gaseous Ni(PH3)⁻, doublet, in loosely held pieces, anion of: (phosphine)nickel
functional: ωB97X-D3(BJ)
zero point energy (ZPE): 0.663 eV
min. harmonic vib. freq.: 46 cm-1
ω_max (harmonic): 2438 cm-1

gaseous S(OiPr)2⁺, doublet, cation of: diisopropoxosulfur
functional: ωB97X-D3(BJ)
zero point energy (ZPE): 5.417 eV

gaseous Sc(vinyl)3, name: trivinylscandium
functional: ωB97X-D3(BJ)
zero point energy (ZPE): 3.337 eV

gaseous TiCl3(Me-amd), name: trichloro(N,N'-dimethylacetamidinato)titanium
functional: ωB97X-D3(BJ)
zero point energy (ZPE): 3.730 eV